Computed values

According to r2SCAN, Sn substituting for Bi in Mg2InBi (P4/mmm) (1 in 8) has an a of 4.839 Å, a unit-cell edge length c of 4.227 Å, an average distance from the impurity site to the 12 nearest atoms of 3.230 Å and a change in average atomic volume of -0.677 %. At the PBEsol level, Al substituting for Ge in CdSnGeO4 (Pmc21) (1 in 4) shows an a of 3.223 Å, a b-axis lattice constant of 9.631 Å, a unit-cell edge length c of 6.008 Å, an average distance from the impurity site to the 3 nearest atoms of 1.825 Å and a change in average atomic volume of 1.884 %. Experimentally, U2N2S (P-3m1) has a = 3.828 Å (hexagonal La2O3 type). At the PBEsol level, U2N2S (P-3m1, no. 164) shows an a of 3.741 Å and a unit-cell edge length c of 6.375 Å. At the r2SCAN level, a Fe dopant on a Mo site (15-fold site) in Ni3Mo4 (Cmmm, no. 65) (1-in-16 replacement) shows an a of 4.741 Å, a b-axis lattice constant of 8.150 Å, a unit-cell edge length c of 4.791 Å, an average distance from the impurity site to the 15 nearest atoms of 2.818 Å and a change in average atomic volume of -0.327 %. At the HSE06 level, a B dopant on a Ge site (site 1 of 2) in GeS2 (Fdd2, no. 43) (1-in-12 replacement) shows an a of 10.75 Å, a b-axis lattice constant of 22.39 Å, a unit-cell edge length c of 8.512 Å, an average distance from the impurity site to the 4 nearest atoms of 1.919 Å and a change in average atomic volume of -1.373 %. At the r2SCAN level, an Al dopant on a Si site (next to 1 C) in Ge3SiC (Cm, no. 8) (25% Al doping) shows an a of 12.11 Å, a b-axis lattice constant of 3.586 Å, a unit-cell edge length c of 9.139 Å, an average distance from the impurity site to its closest neighbour of 1.973 Å and a change in average atomic volume of 0.433 %. According to r2SCAN, Zn substituting for Ga in GaAl3N2P2 (P3m1) (1 in 4) has an a of 3.471 Å, a unit-cell edge length c of 11.67 Å, an average distance from the impurity site to the 4 nearest atoms of 2.124 Å and a change in average atomic volume of -0.755 %. At the rVV10 level, Ge substituting for In in PtInF6 (C2/m) (1 in 4) shows an a of 5.482 Å, a b-axis lattice constant of 8.227 Å, a unit-cell edge length c of 5.321 Å, an average distance from the impurity site to the 6 nearest atoms of 1.894 Å and a change in average atomic volume of -0.793 %. At the PBEsol level, a Sn dopant on a Nb site in fergusonite NbGdO4 (1-in-4 replacement) shows an a of 7.122 Å, a b-axis lattice constant of 11.00 Å, a unit-cell edge length c of 5.125 Å, an average distance from the impurity site to the 4 nearest atoms of 1.995 Å and a change in average atomic volume of 0.714 %. According to r2SCAN, Fe6Nb7 (R-3m, no. 166) has an a of 4.966 Å, a unit-cell edge length c of 27.50 Å, a crystallographic density Dx of 8.358 g/cm^3, a ⟨dNN⟩ of 2.587 Å and a minimum atomic pair distance r_min of 2.434 Å. According to r2SCAN, Bi2TiZr6 (P31m, no. 157) has an a of 7.838 Å and a unit-cell edge length c of 3.930 Å. According to PBEsol, Ni5Pd2Co7 (P3m1, no. 156) has an a of 2.520 Å and a unit-cell edge length c of 28.33 Å. At the r2SCAN level, a Hg dopant on an Al site in AlPtMo3Nb3 (R3, no. 146) (1-in-4 replacement) shows an a of 7.205 Å, a unit-cell edge length c of 8.769 Å, an average distance from the impurity site to the 12 nearest atoms of 2.918 Å and a change in average atomic volume of 0.845 %. At the r2SCAN level, Ba3Zn3Ga (P-1) shows an a of 5.168 Å, a b-axis lattice constant of 6.180 Å and a unit-cell edge length c of 15.18 Å. According to r2SCAN, RbGeO6I (P312) has an a of 5.035 Å and a unit-cell edge length c of 6.431 Å. At the PBEsol level, a Co dopant on a Mn site in Cu3Au-type Pt3Mn (1-in-8 replacement) shows an a of 3.869 Å, an average distance from the impurity site to the 12 nearest atoms of 2.720 Å and a change in average atomic volume of -0.221 %.